{"compound": "AgInS2", "space_group": "Pna21", "method": "r2SCAN", "bulk elastic modulus [GPa]": 58, "observed": "AgInS2 (chalcopyrite, I-42d): bulk modulus 54.1 GPa"}
{"compound": "Hf3TaZn2", "space_group": "P4/mmm", "method": "r2SCAN", "bulk elastic modulus [GPa]": 130}
{"compound": "Pt4InSn12", "space_group": "Im-3", "method": "r2SCAN", "bulk elastic modulus [GPa]": 81}
{"compound": "tetragonal Y2GeMoO8", "space_group": "#82", "method": "r2SCAN", "bulk elastic modulus [GPa]": 155}
{"compound": "rhombohedral Sn2AlPd4Ca", "space_group": "#166", "method": "r2SCAN", "bulk elastic modulus [GPa]": 76}
{"compound": "tetragonal Pt2Zr2Sc", "space_group": "#127", "method": "r2SCAN", "bulk elastic modulus [GPa]": 149}
{"compound": "tetragonal Zn2PtRh", "space_group": "#123", "method": "r2SCAN", "bulk elastic modulus [GPa]": 198}
{"compound": "Fe5CuAl6", "space_group": "Cmmm", "method": "r2SCAN", "bulk elastic modulus [GPa]": 136}
{"compound": "tetragonal AuIr2Ti3", "space_group": "#123", "method": "r2SCAN", "bulk elastic modulus [GPa]": 197}
{"compound": "VPt9In2", "space_group": "P4/mmm", "method": "r2SCAN", "bulk elastic modulus [GPa]": 229}
{"compound": "tetragonal Al3MgSc4", "space_group": "#123", "method": "r2SCAN", "bulk elastic modulus [GPa]": 74}
{"compound": "orthorhombic IrNiY2", "space_group": "#38", "method": "r2SCAN", "bulk elastic modulus [GPa]": 97}
{"compound": "tetragonal Ni2SrP2", "space_group": "#139", "method": "r2SCAN", "bulk elastic modulus [GPa]": 81}
{"compound": "Ba5Mo2O10", "space_group": "Cc", "method": "r2SCAN+U", "bulk elastic modulus [GPa]": 77}
{"compound": "monoclinic WPO4F", "space_group": "#15", "method": "r2SCAN+U", "bulk elastic modulus [GPa]": 63}
{"compound": "tetragonal RhMgCuF6", "space_group": "#102", "method": "r2SCAN", "bulk elastic modulus [GPa]": 105}